DFT results

At the ωB97M-V without VV10//ωB97X-D3(BJ) level, gaseous W(CO)4(PMe3) (name: tetracarbonyl(trimethylphosphine)tungsten) (remark: not checked against measurements) shows an electronic contribution to the mean static polarizability of 26.6 Å3.
According to ωB97M-V without VV10//ωB97X-D3(BJ), gaseous Y(OH)(OEt)2 (name: diethoxo(hydroxo)yttrium) (remark: not checked against measurements) has an electronic contribution to the mean static polarizability of 15.3 Å3.
At the ωB97M-V without VV10//ωB97X-D3(BJ) level, gaseous InCp3 (name: tris(cyclopentadienyl)indium) (remark: not checked against measurements) shows an electronic contribution to the mean static polarizability of 30.4 Å3.
According to ωB97M-V without VV10//ωB97X-D3(BJ), gaseous Cu(thd)2 (name: bis(2,2,6,6-tetramethyl-3,5-heptanedionato)copper) (remark: not checked against measurements) has an electronic contribution to the mean static polarizability of 47.3 Å3.
At the ωB97M-V without VV10//ωB97X-D3(BJ) level, gaseous BMe3(SMe2) (name: (dimethyl sulfide)trimethylboron) (remark: not checked against measurements) shows an electronic contribution to the mean static polarizability of 15.4 Å3.
According to ωB97M-V without VV10//ωB97X-D3(BJ), gaseous Hf(iPr)(NMe2)3 (name: tris(dimethylamido)(isopropyl)hafnium) (remark: not checked against measurements) has an electronic contribution to the mean static polarizability of 27.7 Å3.
According to ωB97M-V without VV10//ωB97X-D3(BJ), gaseous AsH(OiPr)2 (name: diisopropoxyarsine) (remark: not checked against measurements) has an electronic contribution to the mean static polarizability of 17.2 Å3.
At the ωB97M-V without VV10//ωB97X-D3(BJ) level, gaseous Cu(hfac)2 (name: bis(hexafluoroacetylacetonato)copper) (remark: not checked against measurements) shows an electronic contribution to the mean static polarizability of 25.9 Å3.